DFT results

* Au6Pd5Pt (space group Immm): r2SCAN meta-GGA L* value 81, a* value 1, CIELAB yellow-blue coordinate b* 6, chroma C* 6
* Ca3MgP6Pa2 (space group C2/m): r2SCAN meta-GGA electron effective mass 0.81 m₀
* AlMg2Pd3 (space group Cmmm): r2SCAN meta-GGA shortest Pd–Al distance 2.62 Å, shortest Mg–Pd distance 2.66 Å
* Cu2GaY5 (space group I4/mcm): r2SCAN meta-GGA Drude plasma frequency 2.33 eV, √⟨v_F²⟩ 2.05 ×10⁵ m/s, ρ0 × λ 20.0 ×10⁻¹⁶ Ω m², smallest principal plasma frequency 2.24 eV, ωp,max 2.38 eV, best-axis ρλ 19.1 ×10⁻¹⁶ Ω m²
* Au3Ba2Ge (space group Pmm2): r2SCAN meta-GGA occupation n_4p per Ge atom 3.6, mean energy of the filled germanium 4p states measured from the Fermi level -2.20 eV
* FMnO (space group C2): r2SCAN+U enthalpy of formation -2.36 eV per atom
* Br6In2Pa (space group P21/c): r2SCAN+rVV10 occupation n_5s per In atom 2.0, centroid of the occupied In 5s PDOS (E_VBM = 0) -3.37 eV, occupation n_5p per In atom 0.8, occupation n_6d per Pa atom 2.3, occupation n_5f per Pa atom 1.8, centroid of the occupied Pa 5f PDOS (E_VBM = 0) -1.33 eV
* C8Sr (space group P6/mmm): r2SCAN meta-GGA occupation n_2p per C atom 3.0, mean energy of the filled carbon 2p states measured from the Fermi level -7.85 eV
* PdPtZn3Sn2 (space group P63/mmc): r2SCAN meta-GGA L* value 82, a* value 3, CIELAB yellow-blue coordinate b* 0.00, chroma C* 3
* FeZn7 (space group Fm-3m): r2SCAN meta-GGA interband part of Im ε(ω) at a photon energy of 0.5 eV 63, interband part of Im ε(ω) at a photon energy of 0.75 eV 40, interband part of Im ε(ω) at a photon energy of 1 eV 37, interband part of Im ε(ω) at a photon energy of 1.25 eV 33, interband part of Im ε(ω) at a photon energy of 1.5 eV 32, interband part of Im ε(ω) at a photon energy of 2 eV 24
* Cs2Rb3IO6 (space group C2/m): r2SCAN meta-GGA modulus of rigidity 17.7 GPa, elastic modulus 46.1 GPa, Poisson ratio 0.30, density 4.99 g/cm3, hydrostatic bulk modulus 38.4 GPa, A^U 1.2
* PdTi3S6 (space group P-31c): r2SCAN meta-GGA shortest Ti–S distance 2.40 Å, shortest Pd–S distance 2.51 Å
* Ag2DyTe4Tm (space group Cmm2): r2SCAN+rVV10 hole eff. mass (c direction) 0.35 m₀, effective mass of holes in the b direction 0.47 m₀, hole eff. mass (a direction) 0.49 m₀
* CaPd2Ge (space group Cmcm): r2SCAN meta-GGA enthalpy of formation -0.72 eV per atom
* AlSr3Zn (space group Cmcm): r2SCAN+rVV10 incompressibility 23 GPa
* AlBe2LiTe4 (space group I-42m): r2SCAN meta-GGA r2SCAN band gap without spin-orbit coupling 2.49 eV